{"formula": "molybdenum disilicide", "sg": "No. 139", "case": "Nb incorporated on the Si sublattice, Δμ_i ≤ 0 and vacancy E_f ≥ 0 as the only bounds on the rich limits, no limits from other compounds", "xc": "optB86b-vdW on r2SCAN geometries", "remark": "not checked against measurements; may not be converged with the cell's size", "solution energy of Nb under Mo-rich conditions, relative to bulk Nb [eV]": 1.69, "solution energy of Nb under Si-rich conditions, relative to bulk Nb [eV]": 2.38}
{"formula": "interstitial Ga in amorphous Ru37Ta37N26", "case": "initial guess: largest voids, structure relaxed, mean across sites", "xc": "PBEsol on r2SCAN geometries", "remark": "not checked against measurements; a learned potential made the glass", "solution energy with bulk gallium as the reference state [eV]": 0.52}
{"formula": "titanium monosilicide", "sg": "No. 62", "case": "Mo incorporated on the Si sublattice", "xc": "PBEsol on r2SCAN geometries", "remark": "not checked against measurements", "solution energy of Mo relative to bulk Mo and bulk Si [eV]": 3.03}